Computed values

Compound & Symmetry & Case & Method & Remark & Result \\
\hline
an interstitial H2 molecule in amorphous Ga-Zn oxide (Ga:Zn = 2:1) & - & - & HSE06 & a learned potential made the glass; not checked against measurements & SD of the minimum one-step H$_{2}$ hopping barrier across sites bordering voids (charge state 0) 0.46 eV; SD across sites bordering voids of the minimum one-step dissociation barrier of H$_{2}$ to M–H and OH (charge state 0) 0.22 eV \\
amorphous Si$_{3}$N$_{4}$ surface with 4.3 NH$_{2}$ nm⁻² and 4.3 NH nm⁻² & - & reaction N-H* + Ru(PhEt)(Et-chd) → N-Ru(Et-chd)(PhEt·H)* (Ru(PhEt)(Et-chd) = (1-ethyl-1,4-cyclohexadiene)(ethylbenzene)ruthenium) at a full inhibitor layer of acetylacetone (enol) (bound by Hacac + NH2* → C5H7O2* + NH3; 3.4 per nm²), 1.16 nm² cell & optB88-vdW//r2SCAN+rVV10 & not checked against measurements; from a constrained structure, not a true saddle; its edge-sharing tetrahedra may be unusually reactive; one patch of a glass that a learned potential made; the slab has a lower form & E$_{TS}$ relative to the separated reactants 7.03 eV; ΔE‡ shift of the TS level by the inhibitor (inhibited − uninhibited, best site on each) 6.31 eV \\
Ru (0001), bare & - & inhibitor layer of methoxytrimethylsilane (bound by SiMe3(OMe) → SiC4H11O* + ½ H2), 1.57 nm² cell & optB88-vdW//r2SCAN+rVV10 & r2SCAN+rVV10 missed its lab check on layers' densities and losses; a molecule has in effect broken & differential adsorption reaction energy per molecule, 0.6 → 1.3 molecules/nm² (negative = exothermic) -1.10 eV; differential adsorption reaction energy per molecule, 1.3 → 1.9 molecules/nm² (negative = exothermic) -1.15 eV; differential adsorption reaction energy per molecule, 1.9 → 2.5 molecules/nm² (negative = exothermic) -0.55 eV; differential adsorption reaction energy per molecule, 2.5 → 3.2 molecules/nm² (negative = exothermic) 1.01 eV \\
α-cristobalite SiO2(101) with 2.4 OSiMe3 and 2.4 OH per nm² & - & C atom (in a molecule with no bond to the surface; bonded to H and 2 C) of intact adsorbed acetylacetone (enol), coverage 0.61 per nm² & r2SCAN on r2SCAN+rVV10 geometries & one of several forms of this termination; at best metastable, as a reacted form is lower & ground-state partial charge on C from Bader analysis 0.06 e; final-state partial charge on C from Bader analysis, including the charge of the core hole -1.27 e; number of electrons gained by the adsorbate on core-hole formation from Bader analysis, which overestimates the charge transfer 0.08 \\
near-interfacial V_O in an amorphous Al$_{2}$O$_{3}$/SiO$_{2}$ bilayer, both layers amorphous & - & 0.5 Å into the amorphous Al2O3 from interface 2, at a site bonded to 3 Al, Fermi level at the VBM of amorphous Al2O3, against O2 molecules & HSE06 & one site in one model; not checked against measurements & E^f (q = 0) 5.78 eV \\
SiBr2Cl2 adsorbed on Si-terminated NbSi2(10-12) & - & - & r2SCAN+rVV10//rev-vdW-DF2 & the same calculation in rev-vdW-DF2 missed its lab check & surface binding energy of the adsorbate, E$_{b}$ (negative if bound) -0.48 eV; ΔE$_{form}$ (ref. HCl(g), SiH$_{4}$(g), HBr(g), H$_{2}$(g)) -3.69 eV \\
low-density amorphous InGaZnO$_{4}$ (5.24 g/cm³) & - & Ga atom (neighbours O at 1.84, 1.87 and 1.96 Å; nearest metal Ga at 3.03 Å; 1.75 Å from the defect) with the most spin in its sphere at an O vacancy (charge +1; the missing O was bonded to 2 Ga and 1 Zn; nearest metals Ga at 1.8 Å, Zn at 2.1 Å, Ga at 2.7 Å, Zn at 3.1 Å and Zn at 3.6 Å) & r2SCAN & a learned potential made the glass; this form is never the stable one in HSE06 & s-projected atomic spin population (PAW sphere) 0.140 electrons; p-orbital spin population in the atom's PAW sphere 0.121 electrons; n$_{d}$↑ − n$_{d}$↓ in the atom's PAW sphere 0.002 electrons \\
solution-phase reaction H$_{2}$O$_{2}$ + GeCl$_{2}$(OH)(OGeH$_{3}$) → GeCl$_{2}$(OH)(OOH) + GeH$_{3}$(OH) (solvent: water) & - & undissociated molecules at 1 mol/L in pure water, no explicit solvent & LC-ωPBE-D3(BJ)/SMD//B3LYP-D4 & checked against only a few measurements & reaction free energy at 25 °C 29.2 kJ mol⁻¹ \\
the product complex of the gas-phase ligand exchange Ir(CH2CHCH2)(CO)3 + BH3 → IrH(CO)3 + BH2CH2CHCH2 & - & singlet & ωB97X-D3(BJ) & - & d(Ir–C) for the bond broken by the reaction 2.18 angstrom; Mayer bond order of the Ir–C bond broken in the reaction 1.13; d(B–H) for the bond broken by the reaction 3.53 angstrom; Mayer bond order of the B–H bond broken in the reaction 0.00; Ir-H internuclear distance for the bond formed in going from reactants to products 1.62 angstrom; Mayer bond index of the Ir-H bond that the reaction creates 0.81 \\
HfZrO$_{4}$ & Pc, #7 & hydrogen interstitial complexed with a vacant oxygen site, an ordered alloy, in its lowest form at each charge & r2SCAN & not checked against measurements & relaxation volume in charge state -1 with the Fermi level at the valence band maximum 0.8 Å3; relaxation volume at charge -1, Fermi level at the bottom of the conduction band -1.3 Å3; dΔE_f/dε for (001) in-plane biaxial strain (positive in tension), q = -1, ε$_{F}$ = 0 at the VBM -49 meV/%; strain coefficient of the formation energy for uniaxial stress along [100], tension positive, charge state q = -1, E$_{F}$ = VBM 6 meV/% \\
gas-phase reaction CrO2(OiPr)2 → CrO2(OH)(OiPr) + propene & - & - & CCSD(T)//PBE0-D3(BJ) & not checked against measurements & reaction enthalpy at 298 K 82.3 kJ mol⁻¹ \\
solid LaCl$_{3}$ & P63/m & etch reaction LaCl3(s) + CO(g) → LaCl3(CO)(g) & RPBE//r2SCAN+rVV10 & only r2SCAN+rVV10 has a lab check's verdict & overall reaction energy, normalized per atom removed 1.20 eV \\
N-substituted anatase TiO$_{2}$ with 2 of the O atoms replaced and 1 removed in every 8 formula units & - & lowest arrangement found, stress-free, space group C2/m & r2SCAN+rVV10 & not checked against measurements & ⟨Ti–X⟩ bond length 1.926 angstrom; shortest nearest-neighbour bond length at Ti sites 1.789 angstrom; effective number of neighbours coordinating titanium 5.3; maximum displacement of titanium atoms from their ideal sites 0.38 angstrom; maximum displacement of oxygen atoms from their ideal sites 1.21 angstrom; maximum displacement of nitrogen atoms from their ideal sites 0.25 angstrom \\
Al$_{3}$Sc & Pm$\bar{3}$m, #221 & freestanding 0.72 nm thick membrane with (110) surface orientation, made, 5 atomic layers, both faces Al-terminated, with 4.2 N atoms/nm² adsorbed in an ordered layer on the top face & PBEsol on rescaled r2SCAN geometries & - & density of states at the Fermi energy per conductor atom 0.654 states/(eV atom) \\
bare Mo(110) & - & reaction CF3COOH → C2OF3* + O* + H* (in which further bonds part too), 1.12 nm² cell & r2SCAN+rVV10 & - & d$_{TS}$(O–H) of the bond cleaved in the reaction 1.26 angstrom; lower limit of the transition-state imaginary frequency 1406 cm^-1; zero-point correction to the TS energy referenced to the separated reactants -0.22 eV \\
NaCl-type SnAs & - & r2SCAN structure & r2SCAN + Boltzmann transport with a constant mean free path & this method missed its lab check & apparent carrier conc. n$_{Hall}$ at 295 K (from magnitude of avg. R$_{H}$) 2.42 ×10²² cm⁻³; μ$_{H}$/λ at 295 K (mean free path λ in nm) 2.68 cm2/V·s \\
a free-standing (111) film of 5 cation layers cut from polar orthorhombic (Pca21) ZrO2 & - & polar axis c, at +1.5% biaxial strain, bare & r2SCAN+rVV10 & not checked against measurements; the k-mesh can miss a band edge & electron affinity from the bulk CBM at the positive polar surface 2.29 eV; bulk-based EA of the negatively polarized surface 3.47 eV \\
interstitially incorporated Ru in amorphous TiO$_{2}$ & - & charge +3, Fermi level at mid-gap, mean over cells' lowest sites & r2SCAN & not checked against measurements; a learned potential made the glass & heat of solution relative to bulk Ru -0.60 eV; E$_{sol}$ (ref. free Ru atom) -6.87 eV \\
a-Al$_{2}$O$_{3}$ functionalized with OH at 7.2 groups/nm² & - & surface Al atom (bonded to 4 O, and to O of the adsorbate; 1.8 Å below the adsorbate-free surface's top heavy atom) beside reacted MeSO3H (split into CH3O3S (on Al) and H (on O)), coverage 0.90 per nm² & PBEsol ΔSCF on r2SCAN+rVV10 geometries & its lab check passed, but had no case like this; one small patch, and a learned potential made the glass; the surface is metastable, as it has a lower form; its calibration, in a metal, may not carry over; other products may be lower & Al 2p3/2 BE (vs. E$_{vac}$ of the adsorbate-free surface, one-point calibration to experiment) 79.46 eV \\
HfCl$_{3}$(NH$_{3}$)(g) dissociating to HfCl$_{3}$(g) and NH$_{3}$(g) & - & - & CCSD(T)//ωB97X-D3(BJ) & not checked against measurements & bond dissociation energy at 0 K 1.00 eV \\
the gas-phase dissociative electron attachment e⁻ + FeO2 → FeO + O⁻ & - & - & r2SCAN-D4//ωB97X-D3(BJ) & not checked against measurements; a ground state's spin is unsure & reaction threshold energy from thermochemistry at 0 K 3.11 eV \\
Ru$_{3}$Al$_{2}$B$_{2}$ & Cmmm, #65 & r2SCAN structure, axes c < a < b & LAK + Boltzmann transport with a constant mean free path & the same calculation in r2SCAN missed its lab check & 295 K ordinary Hall coeff. (low field, B along a, − for electrons, + for holes) 0.380 ×10⁻¹⁰ m³/C; ordinary R$_{H}$ (B ∥ b, B → 0, 295 K) 1.28 ×10⁻¹⁰ m³/C; 295 K low-field ordinary Hall coefficient (B along c, electrons negative, holes positive) -0.869 ×10⁻¹⁰ m³/C; ordinary Hall coefficient R$_{0}$ in the weak-field limit at 295 K, averaged over directions (negative for electron-like carriers) 0.262 ×10⁻¹⁰ m³/C \\
Co(0001) with 1.2 Cl/nm² on the terrace & - & etch step *Co + *Cl → CoCl(g) (the Co is an adatom, and takes Cl from the terrace), 0.84 nm² cell & RPBE//r2SCAN+rVV10 & not checked against measurements & E$_{rxn}$ to the adsorbed product state 0.15 eV \\
(111)-oriented Si slab with each top Si atom singly terminated by H & - & recoil ejection of H from the surface, kick along the outward normal to the H atom, which has 1 H-Si bond to the surface and is outermost, 1.15 nm² cell at 0 K & r2SCAN molecular dynamics & not checked against measurements & residual outward E$_{k}$ of escaped H (est., E$_{recoil}$ = 3.642 eV) 0.08 eV; residual outward E$_{k}$ of escaped H (est., E$_{recoil}$ = 5.208 eV) 1.68 eV \\
MoF$_{6}$ adsorption on fluorinated β-Ga$_{2}$O$_{3}$(010) (2.9 F_t and 8.7 F_br per nm²) & - & coverage 0.73 per nm², intact & ωB97M-V//r2SCAN+rVV10 & not checked against measurements; the surface is metastable, as it has a lower form & adsorption energy, negative when adsorption is favourable -1.02 eV \\
In-Ga-Zn oxide (amorphous, 1:2:1 metal atomic ratio) & - & O atom (bonded to 1 In, 1 Ga and 2 Zn at 1.85 to 2.18 Å), defect-free, quenched sample 4 & HSE06 on r2SCAN geometries & such values missed their lab check; a learned potential made the glass & C_Q (e²qQ/h) of ¹⁷O -1.99 MHz \\
gaseous MoCpCl(CO)2 & - & - & PBE0-D3(BJ)//ωB97X-D3(BJ) & - & singlet–triplet splitting E(T) − E(S) 7.4 kJ mol⁻¹ \\
ionizing collision of an electron with a free WH$_{2}$F$_{2}$ molecule producing WHF$_{2}$ + H⁺ + 2e & - & - & ωB97M-V//ωB97X-D3(BJ) & not checked against measurements; a ground state's spin is unsure & reaction threshold energy from thermochemistry at 0 K 16.46 eV \\
In-Ga-Zn oxide (amorphous, 1:1:2 metal atomic ratio) & - & In atom (with a share of the trapped electrons; neighbours O at 2.12, 2.35 and 2.44 Å; nearest metal Zn at 2.85 Å; 2.89 Å from the defect) at interstitial H (charge -1; as a hydroxyl; nearest metals Zn at 2.3 Å, Zn at 2.5 Å, Zn at 2.6 Å, In at 2.9 Å and Zn at 2.9 Å) & HSE06 on r2SCAN geometries & such values missed their lab check, which had only other elements; a learned potential made the glass; it may ionize in a larger cell; metals trap two of the electrons, and in HSE06 such forms are almost never as stable as charge +1; includes a lasting rearrangement of the glass & ¹¹⁵In C_Q -384 MHz; quadrupolar asymmetry 0.21 \\
interstitial H atom near the interface of Al$_{2}$O$_{3}$ with Al$_{0.25}$Ga$_{0.75}$N(0001) & - & 5.0 Å into the amorphous Al2O3 from interface 1, the Ga face, (0001), of Al0.25Ga0.75N against Al2O3, bonded to 1 O at charge +1, bonded to 2 Al at charge -1 & TASK & one site in one model; the H stays a proton, with its electrons on the stack's own atoms; its depth differs with its charge; the same calculation in HSE06 missed its lab check & effective U for charge state 0 -3.87 eV \\
In-Ga-Zn oxide (amorphous, 5:1:6 metal atomic ratio) & - & O atom (bonded to 3 In and 1 Zn; 3.79 Å from the defect) at interstitial H (charge +1; as a hydroxyl; nearest metals Zn at 2.2 Å, Zn at 2.3 Å, Zn at 2.4 Å, In at 2.8 Å and In at 2.9 Å) & r2SCAN & not checked against measurements; a learned potential made the glass; without the cell's charged background, about 0.2 eV higher per unit of positive charge; with the core hole its sign may differ & initial-state contribution to the O 1s binding energy shift from the average over O atoms in the defect-free film 0.15 eV; O 1s binding energy shift in the initial-state approximation, relative to the same atom without the defect 0.00 eV \\
an adlayer of CH3O on Rh(211) & - & 1.07 nm² cell & optB88-vdW//rev-vdW-DF2 & the surface itself rearranges; may be far too high, as forms that rebuild the surface were set aside & adlayer energy of formation normalized per adsorbate, 14.1 adsorbates per nm², reference gases CH$_{4}$, H$_{2}$O and H$_{2}$ 1.66 eV \\